Calculated properties

* AuO [C2/c], (001) surface, 7.7 Å film: LDA (remark: doubtful: it includes the strain energy of another functional's geometry) surface energy 1.31 J/m²
* CsNaHgTe2 [I-4m2], (100) surface, 11.9 Å film: WC surface energy 0.34 J/m²
* Ca8Y [I4/mmm, tetragonal], (001) facet, film 10.9 angstroms in thickness: PBEsol surface energy 0.55 J/m²
* ordered InP0.6As0.4 [C2, monoclinic], (100) facet, film 14.1 angstroms in thickness: r2SCAN surface energy 0.94 J/m²